An Os-on-Fe substitution in HfCrFeAl (F$\bar{4}$3m) (substitution level 1/8) was studied in r²SCAN+rVV10 (remark: doubtful), where its ΔE$_{sub}$ equals -1.1 eV.
Within optB88-vdW, a Ca-on-Y substitution in YP$_5$ (yttrium pentaphosphide) (P2$_1$/m) (substitution level 1/6) (remark: doubtful: it includes the strain energy of another functional's geometry) is found to have a ΔE$_{sub}$ of 1.2 eV.
Within r2SCAN meta-GGA, a Cd-on-Sc substitution in NiAs-type scandium monotelluride (substitution level 1/24) is found to have a ΔE$_{sub}$ of 1.9 eV.
An As-on-Ti substitution in 1T-titanium disulfide (P$\bar{3}$m1) (substitution level 1/9) was studied in HSE06+D3(BJ) (remark: doubtful: it includes the strain energy of another functional's geometry), where its ΔE$_{sub}$ equals 4.9 eV.
B substituting for C (next to 6 W) in NbW2C3 (P-6m2) (1 in 12) was studied in N12, where its ΔE$_{sub}$ equals 0.7 eV.
Within HSE06 hybrid DFT, a Sb-on-P substitution (site 1 of 2) in SrV$_2$P$_4$O$_{14}$ (P$\bar{1}$) (substitution level 1/8) (remark: doubtful: it includes the strain energy of another functional's geometry) is found to have a ΔE$_{sub}$ of 6.1 eV.
V substituting for Sc (site 1 of 2) in Sc2S3 (Fddd) (1 in 16) was studied in r²SCAN+D3(BJ), where its ΔE$_{sub}$ equals 2.9 eV.
Within DFT-LDA, Re substituting for Sn in Sr2SnO4 (Cmce) (1 in 4) (remark: doubtful: it includes the strain energy of another functional's geometry) is found to have a ΔE$_{sub}$ of 1.8 eV.
Within DFT-LDA, a Sn-on-In substitution in Bi$_3$InSe$_6$ (Cmc2$_1$) (substitution level 1/4) (remark: doubtful: it includes the strain energy of another functional's geometry) is found to have a ΔE$_{sub}$ of 0.8 eV.
A Sn-on-Ga substitution in Sc$_2$AgGa (P4/mmm) (substitution level 1/8) was studied in DFT (PBEsol), where its ΔE$_{sub}$ equals 0.1 eV.
Within MS0, a K-on-Ca substitution in K2NiF4-type dicalcium silicate (substitution level 1/10) (remark: doubtful: it includes the strain energy of another functional's geometry) is found to have a ΔE$_{sub}$ of 5.3 eV.
Within PET-OMat-S (machine-learned potential), a Ni-on-Mn substitution (site 1 of 2) in RuMn$_3$S$_6$ (R$\bar{3}$) (substitution level 1/9) (remark: not the ground state) is found to have a ΔE$_{sub}$ of 0.8 eV.